a-SiO2 with an OH site density of 4.1 sites/nm², reaction Ru(tmm)(CO)3 → Ru(tmm)(CO)2* + CO (Ru(tmm)(CO)3 = tricarbonyl(trimethylenemethane)ruthenium) at a full inhibitor layer of tris(dimethylamino)(methyl)silane (bound by SiMe(NMe2)3 + H* → SiC5H15N2* + C2H7N; 1.4 per nm²), less one molecule per cell,, A = 1.45 nm² per cell | rev-vdW-DF2//r2SCAN+rVV10 (remark: not checked against measurements; an unconfirmed saddle; one patch of a glass that a learned potential made; the slab has a lower form) | transition-state energy relative to the separated reactants 1.21 eV | reaction barrier from the adsorbed state 1.91 eV | shift of the transition-state energy by the inhibitor, inhibited less uninhibited surface, each at its best site 0.13 eV